First-principles data

rhombohedral Hf$_{3}$S$_{3}$Se$_{2}$Te [R3] by PET-OMAD-S+D3(BJ) (machine-learned potential) => lowest optical phonon frequency at Γ (imaginary shown as negative) 64.75 cm-1
hexagonal Ru$_{6}$VW [P-6m2] by PET-MAD-S 1.6 (machine-learned potential) => Hill-averaged shear modulus G$_{H}$ 97.96 GPa, VRH-averaged elastic modulus E 259.7 GPa, single-crystal elastic constant C11 362.4 GPa, single-crystal elastic constant C12 193.7 GPa, single-crystal elastic constant C13 163.4 GPa, single-crystal elastic constant C33 473.7 GPa